First-principles data

With r2SCAN, we obtain for PdPtS2 [#53] a bulk modulus of 126 GPa.
Calculations on ordered Ta0.5Nb0.5Ir3 [#123] with r2SCAN yield a bulk modulus of 346 GPa.
Calculations on Sc3CS2 [Immm] with r2SCAN yield a bulk modulus of 118 GPa.
With r2SCAN, we obtain for MnPd5Ag2 [#139] a bulk modulus of 149 GPa.
With r2SCAN, we obtain for Ca2Pd4GaSi3 [#115] a bulk modulus of 112 GPa.
With r2SCAN+rVV10, we obtain for LaY3As4 [#65] a bulk modulus of 80 GPa.
With r2SCAN, we obtain for 6H-perovskite Ba3ZnRu2O9 a bulk modulus of 121 GPa.
With r2SCAN, we obtain for ordered Sr0.5Ca0.5O [#166] a bulk modulus of 104 GPa.
With r2SCAN+rVV10, we obtain for Cu2Se3O6 [P-1] a bulk modulus of 27 GPa.
With r2SCAN, we obtain for CuZn2F8 [C2/m] a bulk modulus of 77 GPa.
Calculations on U2OsC2 [#139] with r2SCAN yield a bulk modulus of 191 GPa.
Calculations on BaCaMg2Ni [P4/mmm] with r2SCAN yield a bulk modulus of 30 GPa.
Calculations on Ba2Mg3In5 [P-4m2] with r2SCAN yield a bulk modulus of 38 GPa.
With r2SCAN, we obtain for Ba2Sr6IrPt [Fm-3m] a bulk modulus of 23 GPa.
With r2SCAN, we obtain for ScNb3In2C2 [P3m1] a bulk modulus of 147 GPa.
Calculations on Sr2CaWO6 [Fm-3m] with r2SCAN yield a bulk modulus of 129 GPa.
Calculations on Ca3PdAg2 [#123] with r2SCAN yield a bulk modulus of 46 GPa.
With r2SCAN+rVV10, we obtain for UO2F2 [#166] a bulk modulus of 43 GPa.
With r2SCAN, we obtain for Ca2Ag2Al [#71] a bulk modulus of 52 GPa.
Calculations on NiTi2S4 [#12] with r2SCAN yield a bulk modulus of 79 GPa.
Calculations on Sr3MgZn3 [#63] with r2SCAN yield a bulk modulus of 28 GPa.
With r2SCAN, we obtain for Mn2FeNi9 [#123] a bulk modulus of 198 GPa.
With r2SCAN, we obtain for TaNb4Ni4P4 [#87] a bulk modulus of 231 GPa.
Calculations on MnTe6O13 [#148] with r2SCAN+U yield a bulk modulus of 42 GPa.
With r2SCAN, we obtain for kingstonite (Rh3S4) a bulk modulus of 159 GPa.
Calculations on vasilite (Pd16S7) with r2SCAN yield a bulk modulus of 143 GPa.
Calculations on GdCuOSe [P4/nmm] with r2SCAN yield a bulk modulus of 89 GPa.
With r2SCAN, we obtain for Hf5Fe4In [P4/mmm] a bulk modulus of 132 GPa.
With r2SCAN, we obtain for TiCuSi [#189] a bulk modulus of 151 GPa.
Calculations on LiH2AsO4 [#33] with r2SCAN yield a bulk modulus of 36 GPa.
Calculations on CsICl2 [#166] with r2SCAN+rVV10 yield a bulk modulus of 16 GPa.
Calculations on SnP2 [Pa-3] with r2SCAN yield a bulk modulus of 76 GPa.